Au<sub>2</sub>BiCs<sub>4</sub>P (space group Amm2) by MS0 => average electron effective mass 0.53 m₀
CFN (space group Pmmn) by r2SCAN+D3(BJ) => average electron effective mass 0.71 m₀
FI<sub>2</sub>La (space group R3m) by r2SCAN+D3(BJ) (remark: doubtful: two programs disagree under rev-vdW-DF2) => average electron effective mass 1.34 m₀
CaO<sub>8</sub>S<sub>2</sub>Sr (space group R-3), +1.6% uniaxial strain along [0001], other dimensions held by hybrid DFT (HSE06) => average electron effective mass 0.49 m₀
Cu<sub>2</sub>O<sub>10</sub>P<sub>2</sub>U (space group C2/m) by hybrid DFT (HSE06) (remark: doubtful) => average electron effective mass 2.86 m₀
C6H3I3 (space group P212121), at 6 GPa by rVV10 (remark: doubtful: two programs disagree under rVV10) => average electron effective mass 1.03 m₀
Ho₂CN₂O₂ (space group P3̄m1), at a pressure of 20 GPa by DFT (r2SCAN) (remark: doubtful) => average electron effective mass 8.20 m₀
YAlGeO5 (space group Pbam), +4.5% biaxial strain in the (010) plane, other dimensions held by DFT (PBEsol) => average electron effective mass 0.39 m₀
Pb<sub>5</sub>SnTe<sub>6</sub> (space group C2/m) by GLLB-SC (remark: doubtful) => average electron effective mass 0.15 m₀
AcAgBi<sub>2</sub>Li<sub>2</sub> (space group P-3m1) by TASK (remark: doubtful) => average electron effective mass 0.31 m₀
C<sub>10</sub>H<sub>8</sub>N<sub>6</sub> (space group P2<sub>1</sub>/c), +3.38% shear strain between [100] and [010] by r2SCAN+D4 => average electron effective mass 4.07 m₀
Ag<sub>2</sub>Cl<sub>3</sub>Li (space group Cmmm) by DFT (r2SCAN) => average electron effective mass 0.32 m₀
GaI<sub>4</sub>In<sub>2</sub>Li (space group P2/m) by DFT (r2SCAN) => average electron effective mass 0.28 m₀
CuGaOS (space group P2<sub>1</sub>/c) by DFT (r2SCAN) => average electron effective mass 0.18 m₀
C18H12 (space group C2/c), at 1 GPa by r2SCAN+D3(BJ) => average electron effective mass 1.10 m₀
Hf2FePtSb2 (space group I-42d) by hybrid DFT (HSE06) (remark: doubtful: the k-points may have missed a band edge, or a crossing of bands) => average electron effective mass 1.09 m₀
In2ScAl2N5 (space group I-4m2) by DFT (r2SCAN) => average electron effective mass 0.24 m₀
Cu2CaGeTe4 (space group I-4) by hybrid DFT (HSE06) (remark: doubtful) => average electron effective mass 0.13 m₀
PbCd3S4 (space group Pm), +1.5% biaxial strain in the (001) plane by TM (remark: doubtful: it relaxed to a cell whose proportions differ from the given one's by over 8%) => average electron effective mass 0.36 m₀
ruthenium tetraoxide (space group C2/c), -2% biaxial strain in the (100) plane by rev-vdW-DF2 => average electron effective mass 2.39 m₀
O<sub>4</sub>SiSn (space group P312) by DFT (PBEsol) => average electron effective mass 0.57 m₀
IrO<sub>10</sub>Si<sub>4</sub> (space group P4/ncc) by rVV10 (remark: doubtful) => average electron effective mass 5.01 m₀
tetragonal lead(II) titanate (space group P4mm), +0.75% shear strain between [110] and [001] by DFT (PBEsol) (remark: doubtful: it relaxed to a cell whose proportions differ from the given one's by over 8%) => average electron effective mass 0.83 m₀
Al<sub>3</sub>As<sub>4</sub>B<sub>2</sub>Sb (space group Imm2) by TASK => average electron effective mass 0.21 m₀